DFT results

[HSE06 on r2SCAN geometries] low-density amorphous InGaZnO4 (4.75 g/cm³), O atom (bonded to 1 In, 1 Ga and 1 Zn; 2.19 Å from the defect) at an O vacancy holding one H (charge -1; as H on metal; the missing O was bonded to 1 Ga and 3 Zn; nearest metals Ga at 1.7 Å, Zn at 1.8 Å, Zn at 2.1 Å, Ga at 3.7 Å and In at 3.7 Å) (remark: such values missed their lab check; a learned potential made the glass; it may ionize in a larger cell; metals trap two of the electrons, and in HSE06 such forms are almost never as stable as charge +1): ¹⁷O quadrupole coupling constant (C_Q) = 5.08 MHz
[binary-encounter-Bethe (BEB) theory on Hartree-Fock orbitals with an ωB97M-V threshold] gaseous N2H2, name: diazene (remark: not checked against measurements): Maxwell-averaged electron ionisation rate coefficient ⟨σv⟩ at Te = 2 eV = 8.3e-17 m³/s, Maxwell-averaged electron ionisation rate coefficient ⟨σv⟩ at Te = 3 eV = 6.8e-16 m³/s, Maxwell-averaged electron ionisation rate coefficient ⟨σv⟩ at Te = 5 eV = 4.5e-15 m³/s, Maxwell-averaged electron ionisation rate coefficient ⟨σv⟩ at Te = 10 eV = 2.5e-14 m³/s
[r2SCAN+rVV10] polar o-phase (Pca21) HfO2 (101) film with 8 layers of metal ions and vacuum on both sides, polarization along c, 1 OH⁻ adsorbed on the positive surface and 1 H⁺ on the negative surface per 36 Å² cell (remark: not checked against measurements): film-center polar displacement along the bulk polar direction divided by the bulk polar displacement = 110 %, magnitude of the in-plane cation–anion polar displacement at the film center = 0.217 Å, relative cation–anion displacement at the centre of the film (positive for cations shifted towards the positive surface) = 0.231 Å
[RPBE-D3//r2SCAN+rVV10] XeF2 on Cl-terminated Si0.5Ge0.5(100)-(2×1), with one Cl per dimer atom, coverage 0.82 per nm², reacted: split into Xe (unbound), F (on Ge and Si) and F (on Si), 2 Xe-F bonds opened (remark: not checked against measurements; one random arrangement of the alloy; other products may be lower): adsorption energy of the reacted state relative to the gas-phase molecule (negative if exothermic) = -4.49 eV
[HISS] interstitial H in amorphous In-Ga-Zn oxide (In:Ga:Zn = 3:1:2), 168-atom sample no. 6, Fermi level at the conduction band minimum, against ½H2 (remark: a learned potential made the glass; not checked against measurements; includes a lasting rearrangement of the glass): lowest formation energy over all sites for a hydroxyl next to two trapped electrons at charge -1 = 0.68 eV
[r2SCAN + T-matrix and Boltzmann transport] 4H-SiC (space group P6_3mc, #186), interstitial O (O_i), 4H, q = -2, n_def = 1×10²⁰ cm⁻³, T = 300 K, RTA without phonon-carrier scattering (remark: this method missed its lab check on dopants that give free carriers; the defect's scattering is probably a little low): frequency at which the cumulative κL reaches 50% of its total = 3.8 THz, phonon mean free path Λ corresponding to a normalized cumulative thermal conductivity of 50% = 890 nm
[a mean-field microkinetic model on RPBE//rev-vdW-DF2 (worse than guessing on published processes)] thermal ALD of RuAl on Al-terminated RuAl(100) from [RuCl2(CO)3]2, then Al(CH3)3, doses: 10 Pa for 2 s then 100 Pa for 10 s, with 5 s purges (remark: this model missed its lab check; growth from the precursor alone may be false; the model has no sink for the precursor's carbon, so any that stays limits growth; saturation is unsure, as dense layers rebuild the surface; no growth of RuAl, with solid C favoured; that may be false, as this functional puts deposition too far uphill): net areal density of Al atoms added per cycle at 100 °C = 0.00 atoms/nm², net areal density of Ru atoms added per cycle at 100 °C = 0.00 atoms/nm², net areal density of Al atoms added per cycle at 200 °C = 0.00 atoms/nm², net areal density of Ru atoms added per cycle at 200 °C = 0.00 atoms/nm², net areal density of Al atoms added per cycle at 300 °C = 0.00 atoms/nm², net areal density of Ru atoms added per cycle at 300 °C = 0.00 atoms/nm²
[r2SCAN+rVV10] initially bare Al(111), after adsorbing 4.8 Br per nm², 0.83 nm² cell (remark: a rebuilt layer, which a real surface needn't reach): back bonds broken per computational cell = 8
[scalar-relativistic MP2] pair of neutral Mo and Sn atoms in vacuum, lowest-lying state found, measured from the free-atom dissociation limit (remark: not checked against measurements): E_int at R = 1.6 Å = 20.19 eV, E_int at R = 1.8 Å = 7.819 eV, E_int at R = 2 Å = 2.085 eV, E_int at R = 2.2 Å = 0.246 eV, E_int at R = 2.4 Å = -0.802 eV
[rev-vdW-DF2//r2SCAN+rVV10] a-Al2O3 (7.2 OH/nm²), reaction [CH3S]* + Mo(CO)6 → [CH3S]Mo(CO)5* + CO at a full inhibitor layer of methanethiol (bound by MeSH + OH* → CH3S* + H2O; 4.5 per nm²), less one molecule per cell,, cell footprint 1.11 nm² (remark: not checked against measurements; an unconfirmed saddle; one patch of a glass that a learned potential made; the slab has a lower form): ΔETS (vs. separated reactants) = 0.54 eV, activation barrier from the adsorbed state = 1.09 eV
[rev-vdW-DF2] the reaction Ru(CH2CHCHCH2)(PhEt)(g) + 8/7 chd(g) → Ru(s) + PhEt(g) + 38/21 C6H6(g) + 15/7 H2(g), PhEt: ethylbenzene, chd: 1,3-cyclohexadiene (remark: this method missed its lab check, putting depositions too far uphill): ΔE_elec of reaction = -1.56 eV, Gibbs free energy change at 200 °C for gaseous reactants and products each at 1 bar = -3.70 eV, Gibbs free energy change at 300 °C for gaseous reactants and products each at 1 bar = -4.06 eV, Gibbs free energy change at 400 °C for gaseous reactants and products each at 1 bar = -4.42 eV
[r2SCAN-D4//PBE0-D3(BJ)] gas-phase reaction PdCp(allyl) → PdCp + allyl (remark: not checked against measurements; a structure keeps a stray imaginary mode): BDE at 298 K = 308.2 kJ mol⁻¹
[scalar-relativistic r2SCAN] pair of neutral Cr and Rh atoms in vacuum, for the lowest-energy unrestricted determinant found: ⟨S²⟩ at 2 Å = 4.46
[HISS] hafnon (HfSiO4), P incorporated on the Si sublattice (P_Si), spin state with total moment 0 μB for defect charge -1 and 1 μB for defect charge -2 (remark: it has rearranged away from the named sites; one charge is never the lowest (negative U); such values missed their lab check): relaxation energy in charge state -1, from the equilibrium geometry of charge state -2 = 2.70 eV, Huang–Rhys factor in charge state -1, starting from the geometry of charge state -2 = 61, effective mode energy in charge state -1, one-dimensional -1/-2 configuration coordinate = 42 meV, effective mode energy in charge state -2, one-dimensional -1/-2 configuration coordinate = 42 meV, full width at half maximum of the emission band at 0 K for hole capture at charge -2 = 0.69 eV
[ωB97M-V//ωB97X-D3(BJ)] gas-phase dissociation Ir(MeCp)(cod)⁺ → Ir(cod)⁺ + MeCp, cod: 1,5-cyclooctadiene (remark: not checked against measurements): reaction energy for dissociation at 0 K = 4.32 eV
[r2SCAN+rVV10] amorphous hydrogenated silicon-rich nitride (SiN:H) with 13 atomic percent hydrogen (simulation cell Si52N56H16), one H2O molecule, at one cell's bottleneck, in a ring of 8 Si and 6 N atoms, centred 1.73 Å from the nearest atom of the undisturbed glass, closest contact H to H 1.19 Å, at the transition state (remark: the glass is a bond-switching model; for the intact gas, which may also react with the glass): 7th highest guest harmonic frequency in the frozen-host approximation = 580 1/cm, 8th highest guest harmonic frequency in the frozen-host approximation = 440 1/cm
[r2SCAN+rVV10] wurtzite GaN co-doped with Sr (25% of cation sites) and Hf (25% of cation sites), fully relaxed Ga24Sr12Hf12N48 supercell, one special quasi-random structure: V per cation = 28.45 Å^3, ratio of the c to the a lattice parameter = 1.546, mean u parameter = 0.3923
[harmonic transition-state theory on RPBE//rev-vdW-DF2] dissociation of adsorbed SiCl2 into adsorbed SiCl and Cl on Mo(110) (remark: further bonds break past the saddle): lg(k_fwd/s⁻¹) at 200 °C = 12.3, lg(k_fwd/s⁻¹) at 300 °C = 12.3, lg(k_fwd/s⁻¹) at 400 °C = 12.4, 300 °C reverse rate constant per site at unit coverages, log10(k/s⁻¹) = -0.2, common logarithm of the reaction probability per molecule striking the surface from the gas at 300 °C = 0.0
[r2SCAN-D4/SMD//B3LYP-D4] the aqueous cleavage of the Si-O bond of SiF3-OSi(OH)3 (a cluster model of SiO2) by H2PO4⁻, 3 further explicit waters, etchant at 1 mol/L, associative path (remark: this method missed its lab check; no saddle was found, so a constrained structure stands in for it): free energy of the Si–O bond-forming transition state TS1 relative to the isolated reactants at 25 °C = -8.2 kJ mol⁻¹
[HSE06 on r2SCAN+rVV10 geometries] Mn-doped Pbcn HfO2 (6.25 cat.% Mn) with compensating O vacancies on 3.12% of O sites, fully relaxed Hf30Mn2O62 supercell, one special quasi-random structure (remark: not checked against measurements): E − E_Pca2_1 = 37.0 meV per formula unit
[rev-vdW-DF2] C substituted for one Ta atom 3.3 Å beneath the N-terminated (10-11) surface of ε-TaN, C displaced from the lattice site after relaxation: height of C relative to the top atomic plane of the clean surface = -2.54 Å, C displacement from the ideal lattice site = 1.28 Å, minimum C–N interatomic distance = 1.35 Å, net Bader charge of C = -0.26 e, maximum host-atom displacement = 0.34 Å
[RPA@PBEsol//r2SCAN+rVV10] PH3 adsorbed on TiN(111), with a full layer of NH in the places of the next N, coverage 1.08 per nm², intact (remark: not checked against measurements; an idealized termination): adsorbate binding energy Eb (more negative = stronger binding) = -0.16 eV
[r2SCAN on r2SCAN+rVV10 geometries] a-SiO2 (4.1 OH/nm²), surface O atom (bonded to Si, and to B of the adsorbate; 0.8 Å below the adsorbate-free surface's top heavy atom; one of 2 alike) beside the adsorbed product of the step O-H* + O-BCl2* → (O)2BCl* + HCl (earlier: BCl3 binds at O-H and loses Cl as HCl), adsorbed at a surface density of 0.69 × 10¹⁴ per cm² (remark: one small patch, and a learned potential made the glass; the surface is metastable, as it has a lower form; the product may have lower forms): initial-state Bader charge of O (no core hole) = -1.61 e, Bader atomic charge q(O) in the core-hole final state, hole charge counted = -0.90 e, full span of initial-state O 1s XPS shifts within the set of like atoms (highest − lowest) = 0.10 eV
[LAK on r2SCAN geometries] amorphous 5:1:6 indium-gallium-zinc oxide, O atom (bonded to 4 Zn; 2.91 Å from the defect) at an O vacancy holding one H (charge -1; as H on metal; the missing O was bonded to 2 In and 2 Zn; nearest metals In at 1.6 Å, In at 1.9 Å, In at 2.5 Å, Zn at 2.5 Å and Zn at 2.8 Å) (remark: such values missed their lab check; a learned potential made the glass; it may ionize in a larger cell; metals trap two of the electrons, and in HSE06 such forms are almost never as stable as charge +1; includes a lasting rearrangement of the glass): ¹⁷O quadrupole coupling constant (C_Q) = -1.22 MHz